First-principles data

ordered Zn₁.₅Cd₁.₅BPO₇ (space group P1) by SevenNet-l3i5 (machine-learned potential) => ΔE_mix vs. Cm Zn₃BPO₇ and Cm Cd₃BPO₇ -1.446 meV/atom